Calculated properties

r2SCAN predicts that AlReFe2 (P4/mmm, No. 123) has a calculated density of 10.49 g/cc, an energy above the lowest-energy combination of other phases of 69 meV per atom, a cohesive energy per atom of 5.26 eV per atom and a DOS at the Fermi level of 0.24 per eV per atom.
spin-polarised G₀W₀@HSE06 (with PBEsol+U's spin-orbit coupling added) gives MgTiVO4 (Imma) (start: HSE06) a G0W0(HSE06) quasiparticle gap including SOC of 2.28 eV, a splitting between majority- and minority-spin CBMs (HSE06-based G0W0, SOC included) of 0.04 eV and an energy of the lowest unoccupied d state above the CBM (G0W0 on HSE06, with SOC) of 0.00 eV.
r²SCAN+U predicts that ZnMnF5 (C2/c) has a calculated density of 4.04 g/cc and an energy above the lowest-energy combination of other phases of 34 meV per atom.
a learned potential, quasi-harmonic to first order, on a structure that the potential relaxed and DFT didn't gives HfTa2B4 (Immm) a linear thermal expansion coefficient α_c at 300 K calculated with a machine learning interatomic potential of 4.7 ppm/°C.